formula; system; theory; remark; result
polar orthorhombic (Pca21) HfO2 with Gd on 3.12% of the cation sites and Ta on 3.12% of the cation sites; stress-free, one quasi-random Hf30GdTaO64 cell, uniform polarization reversal with oxygen crossing the cation planes, through Pbcm; DFT (PBEsol); not checked against measurements; "polarization switching barrier 163.1 meV per formula unit; energy of the switched state relative to the initial state, with the dopant sites unchanged 0.3 meV per formula unit; half the switched polarization along c 67.7 μC/cm²"
vacancy-compensated Ca-doped Pca2₁ ZrO2, Ca on 3.12% of cation sites and vacancies on 1.56% of O sites; (001) film at -1% biaxial strain, one quasi-random Zr31CaO63 cell, lowest unconstrained path found for polarization reversal in 32 formula units; DFT (PBEsol); not checked against measurements; polarization switching barrier 26.0 meV per formula unit
polar orthorhombic (Pca21) ZrO2 with Sc on 6.25% of the cation sites and compensating vacancies on 1.56% of the O sites; (001) film at -1% biaxial strain, one quasi-random Zr30Sc2O63 cell, uniform polarization reversal through the tetragonal structure; HSE06 on r2SCAN+rVV10 geometries; not checked against measurements; polarization switching barrier 30.7 meV per formula unit
orthorhombic Pca2₁ ZrO2; (001) film at +3% biaxial strain, uniform polarization reversal with oxygen crossing the cation planes, through Pbcm; r2SCAN+rVV10; not checked against measurements; "polarization switching barrier 143.6 meV per formula unit; half the switched polarization along c 73.0 μC/cm²"
vacancy-compensated Lu-doped Pca2₁ HfO2, Lu on 12.5% of cation sites and vacancies on 3.12% of O sites; stress-free, one quasi-random Hf28Lu4O62 cell, uniform polarization reversal through the tetragonal structure; DFT (PBEsol); "not checked against measurements; the tetragonal structure is distorted"; "polarization switching barrier 41.9 meV per formula unit; energy of the switched state relative to the initial state, with the dopant sites unchanged 28.5 meV per formula unit; half the switched polarization along c 43.6 μC/cm²"
wurtzite GaN with Ca on 4.17% of the cation sites and Ti on 4.17% of the cation sites; stress-free, one quasi-random Ga44Ca2Ti2N48 cell, lowest unconstrained path found for polarization reversal in 48 formula units; HSE06 on r2SCAN+rVV10 geometries; not checked against measurements; polarization switching barrier 98.3 meV per formula unit
polar orthorhombic (Pca21) Hf0.5Zr0.5O2 with Y on 12.5% of the cation sites, Ti on 6.25% of the cation sites and compensating vacancies on 3.12% of the O sites; stress-free, one quasi-random Hf13Zr13Y4Ti2O62 cell, lowest unconstrained path found for polarization reversal in 32 formula units; DFT (LDA); not checked against measurements; polarization switching barrier 59.5 meV per formula unit
polar orthorhombic Hf0.5Zr0.5O2 with Ce substituting for 6.25% of the cations; (111) film at 0% biaxial strain, one quasi-random Hf15Zr15Ce2O64 cell, uniform polarization reversal with the polar and spacer layers swapping roles; r2SCAN+rVV10; not checked against measurements; "polarization switching barrier 50.7 meV per formula unit; energy of the switched state relative to the initial state, with the dopant sites unchanged -0.3 meV per formula unit; half the switched polarization along c 51.2 μC/cm²; spontaneous polarization along the film normal 29.9 μC/cm²"
vacancy-compensated Sc-doped Pca2₁ Hf0.5Zr0.5O2, Sc on 6.25% of cation sites and vacancies on 1.56% of O sites; (111) film at -3% biaxial strain, one quasi-random Hf15Zr15Sc2O63 cell, uniform polarization reversal through the tetragonal structure; DFT (PBEsol); "not checked against measurements; probably an upper bound"; polarization switching barrier 21.1 meV per formula unit
wurtzite AlN with In on 8.33% of the cation sites; stress-free, one quasi-random Al44In4N48 cell, lowest unconstrained path found for polarization reversal in 48 formula units; HSE06 on r2SCAN+rVV10 geometries; not checked against measurements; polarization switching barrier 88.9 meV per formula unit
polar orthorhombic (Pca21) ZrO2 with Gd on 6.25% of the cation sites and Ta on 6.25% of the cation sites; stress-free, one quasi-random Zr28Gd2Ta2O64 cell, uniform polarization reversal through the tetragonal structure; DFT (LDA); "not checked against measurements; probably an upper bound"; polarization switching barrier 30.9 meV per formula unit
polar orthorhombic (space group No. 29) Hf0.5Zr0.5O2 with Si on 6.25% of cation sites and uncompensated V_O on 3.12% of the O sublattice; stress-free, one quasi-random Hf15Zr15Si2O62 cell, uniform polarization reversal through the tetragonal structure; DFT (r2SCAN); "not checked against measurements; the polar phase is strongly distorted"; "polarization switching barrier 54.1 meV per formula unit; energy of the switched state relative to the initial state, with the dopant sites unchanged 53.9 meV per formula unit; half the switched polarization along c 37.2 μC/cm²"